Stillinger-Weber (force field) run on Hg4SeSTe2 (C2) finished: formation energy referenced to the I-42d phases of Hg2SeTe and Hg2STe = 0.533 meV atom⁻¹
r2SCAN run on ordered HgSe0.375S0.125Te0.5 (#5) finished: formation energy referenced to the I-42d phases of Hg2SeTe and Hg2STe = 0.979 meV atom⁻¹